Calculated properties

1. tetragonal Zr2CN (P4/nmm, tetragonal): DFT (LDA) (remark: doubtful: it includes the strain energy of another functional's geometry) formation energy from the elements -1.60 eV/atom
2. NbWSeSTe2 (P3m1), 1 + 1 superlattice: DFT-PBE (remark: doubtful: it includes the strain energy of another functional's geometry) formation energy from the elements -0.50 eV/atom
3. In4AsPSb2 (P222), 3 + 3 superlattice: DFT-PBE formation energy from the elements -0.15 eV/atom
4. orthorhombic In2Al2SbAsP2 (Pmm2, orthorhombic), 1 + 1 superlattice: PET-OMat-S (machine-learned potential) formation energy from the elements -0.29 eV/atom
5. VTe2, 2D sheet: rev-vdW-DF2 formation energy from the elements -0.21 eV/atom
6. MnAlSi (P4/nmm): DFT-PBEsol formation energy from the elements -0.36 eV/atom
7. MnP-type PdGe (Pnma, orthorhombic): DFT-r2SCAN formation energy from the elements -0.43 eV/atom
8. monoclinic MnCoAs4 (P2/m, monoclinic): SevenNet-0 (machine-learned potential) formation energy from the elements -0.33 eV/atom